Computed values

r2SCAN run on bixbyite In2O3 in Ia-3, C on O's site next to Ti on In's site, charge +1, on the In site with 6 O at 2.13 to 2.23 Å, atom: Ti with 1 C at 1.94 Å and 5 O at 2.00 to 2.10 Å, part of the defect finished: Bader charge of Ti (ground state) = 2.07 e
r2SCAN on r2SCAN+rVV10 geometries run on clean GaAs(110), Ti atom (bonded to 4 Cl, and to As of the surface) of intact adsorbed TiCl4, adsorbed at an areal density of 0.74/nm² finished: Bader charge of Ti (ground state) = 1.83 e
r2SCAN run on rutile titanium dioxide, vanadium on the titanium site, charge +1, atom: Ti with 6 O at 1.88 to 2.13 Å, 3.5 Å from the defect finished: Bader charge of Ti (ground state) = 2.33 e, change in the Bader charge of Ti (from the perfect crystal) = -0.01 e
r2SCAN run on an extra Ti atom in amorphous HfAl2O5, charge +4, mean over cells (remark: a learned potential made the glass) finished: Bader charge of Ti (at the start of migration) = 2.29 e, net spin moment (at the start of migration) = 0.0 μB, distance from Ti to its nearest atom (at the start of migration) = 1.79 Å, strain energy of the glass (at the start of migration) = 8.21 eV
r2SCAN run on junction of amorphous HfO2 and amorphous SiO2 between TiN(001) slabs with its oxygen content raised by 1.7 atoms per square nanometer, Ti atom (bonded to 5 N at 1.99 to 2.17 Å and 1 Cl at 2.69 Å; bonded to the added Cl; in the electrode's outer plane against the amorphous HfO2) at Cl on O's site (2.4 Å into the amorphous HfO2 from the electrode's outer plane) in a stack (remark: one small model of the interface; the stack has a lower, rebuilt form; includes a wider rearrangement of the stack) finished: Bader charge of Ti (ground state) = 1.83 e
r2SCAN run on additional Ti atom in carbon-doped oxide (SiCOH) with one methyl per Si atom, in the +1 charge state, mean over the most stable site of each cell (remark: the glass is a bond-switching model) finished: Bader charge of Ti = 1.78 e, net spin moment = 1 μB
r2SCAN run on cubic rhodium aluminide in No. 221, titanium diffusion via vacancies, Rh-site substitutional–vacancy pair, vacancy also on the Rh site finished: Bader charge of Ti (in the lowest state) = 0.95 e, magnetic moment of Ti (in the lowest state) = 1.14 μB, relaxation volume (in the lowest state) = 1.1 Å³, shortest Ti-Al distance (in the lowest state) = 2.64 Å, shortest Ti-Rh distance (in the lowest state) = 2.95 Å
r2SCAN on r2SCAN+rVV10 geometries run on TiSi2(001) (Strukturbericht C54, clean surface), surface Ti atom (bonded to 8 Si, and to Cl of the adsorbate; 0.1 Å above the adsorbate-free surface's top heavy atom; one of 2 alike) beside intact adsorbed MoCl5, adsorbed at an areal density of 0.64/nm² (remark: the thin slab distorts; the surface is metastable, as it has a lower form; at best metastable, as a reacted form is lower; may include a change of magnetic state) finished: Bader charge of Ti (with the core hole, counting its charge) = 0.93 e, local spin moment of Ti (with the core hole) = -2.11 μB